We ran transition-state theory on HSE06-D3(BJ)//r2SCAN+rVV10 on dicarbonyl(cyclopentadienyl)(ethyl)ruthenium adsorbed on a full inhibitor layer of bis(dimethylamino)dimethylsilane (bound by SiMe2(NMe2)2 + H* → SiC4H12N* + C2H7N; 0.7 per nm²) on methylated amorphous SiO2 (a model of SiOCH), with 2.8 Si-CH3 and 1.4 OH per nm² (1.45 nm² cell) (remark: not checked against measurements; one patch of a glass that a learned potential made; the slab may have a lower form; with estimated vibrations) and found that its Ea(molecular desorption, 250 °C) in the Arrhenius rate law is 0.61 eV, its log10 of the rate constant for non-dissociative desorption in s⁻¹ at 150 °C is 10.6, its log10 of the rate constant for non-dissociative desorption in s⁻¹ at 250 °C is 12.0 and its log10 of the rate constant for non-dissociative desorption in s⁻¹ at 350 °C is 13.0.
When WCl5 adsorbed on a full inhibitor layer of butanethiol (bound by BuSH → C4H9* + S* + ½ H2; 2.7 per nm²) on clean (110) surface of tungsten (1.48 nm² cell) is calculated with transition-state theory on rev-vdW-DF2//r2SCAN+rVV10 (remark: not checked against measurements; it binds more strongly between the inhibitors; the adsorbed precursor is ionized, so this holds only at about one per cell; with estimated vibrations), the Ea(molecular desorption, 400 °C) in the Arrhenius rate law is 1.14 eV, the log10 of the rate constant for non-dissociative desorption in s⁻¹ at 250 °C is 5.9, the log10 of the rate constant for non-dissociative desorption in s⁻¹ at 400 °C is 8.4 and the log10 of the rate constant for non-dissociative desorption in s⁻¹ at 550 °C is 10.0.